Computed values

Q: What does B3PW91 give for PbS₆SnSr₄ [C2] (remark: doubtful: it includes the strain energy of another functional's geometry)?
A: The excess enthalpy over a mechanical mixture of C2/c Sr₂SnS₃ and C2/c Sr₂PbS₃ is 0.064 meV/atom.